First-principles data

Q: What does r²SCAN+rVV10 with HSE06 band edges give for Immm K2PtS2(001) on Pnma GeS(001)?
A: The VBM of K2PtS2 relative to GeS is 0.15 eV and the CBM of K2PtS2 relative to GeS is 0.87 eV.

Q: What does r²SCAN+rVV10 give for I4/m Ba2CaWO6(110) with an Ibam SiSe2(010) overlayer?
A: The work of separation (WoS) is 0.31 J/m2, the minimum interfacial distance is 2.84 Å and the interface dipole potential is 0.76 eV.

Q: What does r²SCAN+rVV10 give for C2/c GdNbO4(010) with a P63/mmc Zr(10-10) overlayer?
A: The minimum interfacial distance is 2.10 Å and the interface dipole potential is -0.14 eV.

Q: What does r2SCAN give for interstitial chlorine segregated at the NiGe(010)/Ge(001) interface (1.55×10¹⁴ per cm²) (remark: another sort of site lies lower; a nearly equal site gives another shift; the Fermi level reaches a band edge; a lone dopant may differ; an idealized interface; this method failed its lab check)?
A: The electron injection barrier at the contact is 0.37 eV and the valence-band Schottky barrier is -0.01 eV.

Task: estimate the r²SCAN+rVV10 result for P4/mmm FePd(001) on Pa-3 PdAs2(100).
Answer: work of separation (WoS) 3.08 J/m2, minimum interfacial distance 2.38 Å and ΔΦ (FePd relative to PdAs2) -0.70 eV

Task: estimate the r²SCAN+rVV10 result for P63/mmc BN(0001) with a F-43m NiMnSb(111) overlayer.
Answer: minimum interfacial distance 2.92 Å and interface dipole potential 0.93 eV

Q: What does r2SCAN give for W in Cu at 400 K?
A: The grain-boundary segregation free energy ΔG_seg is -0.379 eV, the minimum segregation energy is -0.516 eV and the volume increase per atom of solute in solid solution is 5.811 Å³.

Q: What does r²SCAN+rVV10 give for P4mm PbTiO3(100) with a Fm-3m NaCl(110) overlayer?
A: The work of separation (WoS) is 0.88 J/m2, the minimum interfacial distance is 2.40 Å and the interface dipole potential is 0.89 eV.

Task: estimate the r²SCAN with HSE06 band edges result for Sc3Si5 on Si(001), with segregated Ge (remark: this method failed its lab check).
Answer: φBn 0.05 eV and φBp 1.07 eV

Task: estimate the r²SCAN with HSE06's opening result for an a-SiO2/mostly crystalline HfO2 interface with a 50/50 Be/Y mixed-oxide layer (remark: a learned potential made the glass).
Answer: calculated energy gap of the slab 5.054 eV

Task: estimate the r²SCAN+rVV10 with HSE06 band edges result for the P63/mmc C(0001)/Fm-3m RbF(100) interface (remark: this method failed a lab check: a barrier's change between two metals on one substrate).
Answer: φBn 4.57 eV and φBp 3.17 eV

Task: estimate the r²SCAN+rVV10 result for Fm-3m SrF2(111) with a Pm-3m TbZn(110) overlayer.
Answer: minimum interfacial distance 2.25 Å and interface dipole potential 0.99 eV

Task: estimate the r²SCAN+rVV10 with HSE06 band edges result for Fdd2 TiP2S6(100) covered by Cm AlGa3N4(010) [wurtzite (11-20)].
Answer: VBM of AlGa3N4 relative to TiP2S6 0.09 eV and CBM of AlGa3N4 relative to TiP2S6 1.50 eV

Q: What does r2SCAN give for an a-SiO2/mostly crystalline HfO2 interface with a 75/25 W/Nb mixed-oxide layer (remark: a learned potential made the glass)?
A: The threshold voltage shift is -0.154 V, the added thickness is 4.147 Å and the energy relative to the crystalline oxide, normalised per cation is 0.109 eV.

Q: What does r²SCAN+rVV10 with HSE06 band edges give for Os(0001) on SnO2(100) (rutile structure) (remark: the interface didn't stay intact)?
A: The φBn is 0.12 eV.

Task: estimate the r²SCAN+rVV10 with HSE06 band edges result for Cr(110) on Ti-ended CaTiO3(010) (orthorhombic perovskite structure).
Answer: φBn 0.25 eV

Task: estimate the dielectric-dependent PBE0 result for the a-P0.9Ti0.1O2.45/Ge7Sn interface (remark: a learned potential made the glass; this method failed its lab check).
Answer: calculated energy gap of the insulator 7.476 eV

Task: estimate the r²SCAN+rVV10 with dielectric-dependent hybrid r²SCAN band edges result for P-4m2 Ga2AsP(100) [zincblende (110)] covered by F-43m ZnS(110) (remark: not checked against measurements).
Answer: VBM of ZnS relative to Ga2AsP -1.59 eV and CBM of ZnS relative to Ga2AsP 0.53 eV

Q: What does r²SCAN+rVV10 with HSE06 band edges give for P63mc ZnO(10-10) covered by C2/m AlNbO4(001)?
A: The VBM of AlNbO4 relative to ZnO is -1.73 eV and the CBM of AlNbO4 relative to ZnO is 0.86 eV.

Task: estimate the HSE06 with spin–orbit coupling result for ZnxCd1−xSe (x = 0.1875)/InxGa1−xSb (x = 0.125), pseudomorphic on InAs(110) (remark: this method failed a lab check: barrier for electrons).
Answer: CBM of In0.125Ga0.875Sb relative to Zn0.1875Cd0.8125Se 0.613 eV

Task: estimate the r²SCAN+rVV10 with HSE06 band edges result for Zr(0001) on SnO2(110) (rutile structure).
Answer: φBn -0.83 eV

Task: estimate the r2SCAN result for Re3Ti on amorphous ZrO2 (remark: a learned potential made the glass; this method failed a lab check: effective work function on HfO₂).
Answer: WF_eff 4.030 eV

Q: What does r²SCAN+rVV10 give for P63mc GaN(11-20) with a C2/c Y2MoO6(100) overlayer?
A: The work of separation (WoS) is 2.20 J/m2, the minimum interfacial distance is 1.85 Å and the interface dipole potential is -0.64 eV.

Q: What does r²SCAN with HSE06 band edges give for MgIn on Si(110) (remark: this method failed its lab check)?
A: The φBn is 0.54 eV and the φBp is 0.58 eV.

Q: What does r2SCAN give for InAlP2(110) contacted by NiSi2?
A: The interface energy is 0.81 J/m2.

Q: What does r²SCAN+rVV10 give for P213 OsSi(100) with a P63/mmc Tl(10-11) overlayer (remark: this method failed a lab check: work of separation)?
A: The work of separation (WoS) is 1.92 J/m2.

Task: estimate the r²SCAN+rVV10 result for P-6m2 WC(10-11) with a Pnma YScO3(001) overlayer (remark: an idealized interface; this method failed its lab check).
Answer: frozen-ion inverse interfacial capacitance -0.9 m²/F and added EOT (electronic response only) -0.3 Å

Q: What does r²SCAN with HSE06 band edges give for 6H-SiC(0001) contacted by LaRu2 (remark: this method failed its lab check)?
A: The φBn is 1.14 eV and the φBp is 1.76 eV.

Task: estimate the r²SCAN+rVV10 result for Cmcm CaPtO3(010) with an I41/amd TbAsO4(100) overlayer.
Answer: work of separation (WoS) 0.73 J/m2, minimum interfacial distance 2.54 Å and interface dipole potential 1.67 eV

Task: estimate the r²SCAN+rVV10 result for Tl(0001) on top of YB-terminated YB2(11−21) (remark: this method failed its lab check).
Answer: interfacial cleavage energy 1.20 J/m2, work of adhesion Wad (at most 2γ_metal) 0.94 J/m2 and wetting angle 0 deg

Q: What does r2SCAN give for CuZr on top of a-SiO2 (remark: a learned potential made the glass)?
A: The WF_eff is 3.770 eV and the electrode work function (WF) after interface cleavage is 3.587 eV.

Task: estimate the r²SCAN with HSE06 band edges result for Ga2AsP(001) contacted by ScAg4 (remark: this method failed its lab check).
Answer: φBn 0.90 eV and φBp 0.90 eV